Computed values

Task: estimate the r2SCAN meta-GGA result for CdHg4SeS4 (P1, no. 1).
Answer: formation energy referenced to the I-4 phases of CdHg4Se5 and CdHg4S5 2.715 meV atom⁻¹

Q: What does r2SCAN+D3(BJ) give for CdHg4Se2S3 (C2) (remark: doubtful: it includes the strain energy of another functional's geometry)?
A: The formation energy referenced to the I-4 phases of CdHg4Se5 and CdHg4S5 is 4.095 meV atom⁻¹.